Calculated properties

Formula & Symmetry & Case & Theory & Remark & Result \\
\hline
MgCu2Be3 & P6/mmm & (11-20) surface & r2SCAN meta-GGA & - & surface energy 1.92 J m-2 \\
AlO3Sb & R-3, #148 & - & an optimally tuned hybrid (PBE-based, with a spin-orbit correction) & - & calculated E_g,dir − E_g,fund (OT hybrid functional) 0.86 eV \\
Co2HoSi2 & I4/mmm, #139 & - & r2SCAN meta-GGA & 4f moments left out & total magnetic moment per atom 0.00 Bohr magnetons per atom \\
NaBiS2 (sodium bismuth sulfide) & Fd-3m, #227 & - & DD-RSH-CAM with spin-orbit coupling & - & calculated DD-RSH-CAM E_g(min. direct) − E_g(fundamental) 0.32 eV \\
F2Hf2O6W & Cmm2, #35 & - & r2SCAN meta-GGA & - & E_ST (hole) 0.55 eV; energy of the self-trapped hole level above the valence band maximum 1.41 eV \\
TiV2W & Fm-3m & - & r2SCAN meta-GGA & - & theoretical density 9.23 g/cm^3; energy above the convex hull of competing phases 24 meV atom⁻¹; E_coh 5.52 eV/atom; total DOS at the Fermi energy 0.93 per eV per atom \\
C6Pb4Sb2Ta3Ti6 & C2/m, #12 & - & r2SCAN meta-GGA & - & shear modulus 35 GPa; elastic modulus 89 GPa \\
GeIn2S4 & Imma, #74 & - & r2SCAN+rVV10 & - & theoretical density 4.45 g/cm^3; energy above the convex hull of competing phases 86 meV atom⁻¹; E_coh 3.65 eV/atom; total DOS at the Fermi energy 0.02 per eV per atom \\
HNi8Si8Te8 & R3m, #160 & - & r2SCAN meta-GGA & - & theoretical density 5.72 g/cm^3; E_coh 3.92 eV/atom; total DOS at the Fermi energy 0.446 per eV per atom \\
HgS6Sc2Sn & I4_1/amd, #141 & (112)-oriented surface & r2SCAN+rVV10 & - & ionization energy 6.25 eV \\
Al2Ge3Sr2 & C2/m, #12 & - & r2SCAN meta-GGA & - & total magnetic moment per atom 0.00 Bohr magnetons per atom \\
CMo2Nb3Si3 & P6_3/mcm, #193 & (10-10)-oriented surface, sites: 2 & RPA, on RPBE's structures & - & E_ads^RPA(CO) -1.21 eV \\